Computed values

(10$\bar{1}$0)-oriented NiPd$_{5}$ surface (R32, No. 155), slab thickness = 5.4 Å by HSE06 => theoretical band gap 0.00 eV
RbScO2, (110) film, about 10 Å thick (on the ordered crystal's own axes), with Na for the outermost Rb by HISS => theoretical band gap 4.78 eV
(11$\bar{2}$0)-oriented CuRbCs$_{4}$Sb$_{2}$ surface (R$\bar{3}$m, No. 166), slab thickness = 12.7 Å by HSE06 => theoretical band gap 0.72 eV
LaAt3 (Cmcm), sheet, 2 layers by HSE06+D3(BJ) => theoretical band gap 2.38 eV
SnZrS$_{4}$ (Cm, No. 8), atomically thin sheet, 2-layer by LDA => theoretical band gap 0.20 eV
GaNi$_{2}$Ca (P6$_{3}$/mmc, No. 194) by HSE06 => theoretical band gap 0.00 eV
Al$_{2}$CoIr (P4/mmm, No. 123) by HSE06 => theoretical band gap 0.00 eV
(100)-oriented Cu$_{2}$AgMg surface (I4/mmm, No. 139), slab thickness = 3.8 Å by HSE06 => theoretical band gap 0.00 eV
RhLaSb$_{2}$, (100) surface slab, film thickness ~13 Å, plane indexed on the ordered lattice, Lu replacing the outermost La atoms by HSE06 => theoretical band gap 0.00 eV
(001)-oriented AgS$_{2}$ surface (Pa$\bar{3}$, No. 205), slab thickness = 12.2 Å by LDA => theoretical band gap 0.00 eV
Ni$_{2}$BaGe (P6$_{3}$/mmc, No. 194) by HSE06 => theoretical band gap 0.00 eV
Pd$_{3}$Te$_{4}$ (C2/m, No. 12) by r²SCAN+SOC => theoretical band gap 0.00 eV [experiment: Pd1.5Te2 (alloy): band gap = 0 eV (a metal, no gap)]
(001)-oriented Ni$_{2}$PdCo$_{2}$ surface (I4/mmm, No. 139), slab thickness = 8.8 Å by PBEsol => theoretical band gap 0.00 eV
(100)-oriented PdY$_{2}$Ge$_{2}$ surface (P4/mbm, No. 127), slab thickness = 13.5 Å by r²SCAN+SOC => theoretical band gap 0.00 eV
(10$\bar{1}$0)-oriented Bi$_{2}$ZnSc$_{6}$ surface (P$\bar{6}$2m, No. 189), slab thickness = 20.2 Å by r²SCAN+D3(BJ)-ATM+SOC => theoretical band gap 0.00 eV
(11$\bar{2}$0)-oriented CdBaOPo surface (P6$_{3}$mc, No. 186), slab thickness = 6.7 Å by HSE06 => theoretical band gap 2.40 eV
Ga$_{5}$Co$_{6}$Hf (Cmmm, No. 65) by HSE06 => theoretical band gap 0.00 eV
(100)-oriented Co$_{2}$RhHf$_{3}$ surface (Cmmm, No. 65), slab thickness = 4.5 Å by PBEsol => theoretical band gap 0.00 eV
(010)-oriented AlGa$_{2}$BAs$_{4}$ surface (Cm, No. 8), slab thickness = 3.8 Å by HSE06 => theoretical band gap 2.24 eV
(11$\bar{2}$0)-oriented Zn$_{4}$RhIrSi$_{2}$ surface (P$\bar{6}$m2, No. 187), slab thickness = 4.0 Å by HISS => theoretical band gap 0.00 eV
Tl3ClBr2 (P-3m1) by LDA => theoretical band gap 2.08 eV
actinium oxybromide (AcOBr) (P4/nmm, No. 129), (100) surface plane, slab thickness = 4.3 Å by HSE06 => theoretical band gap 5.27 eV
Sn$_{3}$TaTe$_{4}$S$_{2}$Se$_{2}$ (Pm, No. 6) by rev-vdW-DF2 => theoretical band gap 0.00 eV
(010)-oriented WTiB$_{2}$ surface (Pmc2$_{1}$, No. 26), slab thickness = 4.5 Å by MS-PBEl => theoretical band gap 0.00 eV
ScRhSi3 (Cmmm) by HSE12s => theoretical band gap 0.00 eV
Au$_{3}$PdSr$_{2}$Ba$_{2}$ (Pmm2, No. 25) by r²SCAN => theoretical band gap 0.00 eV
(001)-oriented Ta$_{2}$TiGe$_{3}$Si$_{3}$ surface (C2, No. 5), slab thickness = 13.3 Å by PBEsol => theoretical band gap 0.00 eV
(100)-oriented PdLaSb$_{2}$ surface (P4/nmm, No. 129), slab thickness = 6.7 Å by HSE06 => theoretical band gap 0.00 eV
(101)-oriented GaRhSr surface (P4/nmm, No. 129), slab thickness = 3.7 Å by HSE06 => theoretical band gap 0.00 eV
Ni$_{3}$Nb, (001) surface slab, ~14 Å thick, outermost Nb replaced by Sn by HSE06 => theoretical band gap 0.00 eV
WReS3Se (Cm) by HSE06+D3(BJ) => theoretical band gap 0.00 eV
CdMgS$_{2}$ (Pmc2$_{1}$, No. 26) by BEEF-vdW => theoretical band gap 2.35 eV